Ta(110) with 3.3 Br per nm² on its terrace, etch step *TaBr3 + *Br → TaBr4(g) (the Ta is an adatom, and takes Br from the terrace), 1.23 nm² cell by r2SCAN+rVV10 (remark: a structure isn't fully relaxed; its electronic state is in doubt; the saddle may be that of another motion) => r(Ta-Br) at the TS, bond formed 3.93 angstrom, length of the shortest of 4 scissile Ta-Br bonds in the transition-state geometry 2.60 angstrom, Ta–Br separation at the saddle point (longest of 4 bonds broken in the reaction) 4.21 angstrom, lower bound on the imaginary frequency of the first-order saddle point 44 cm⁻¹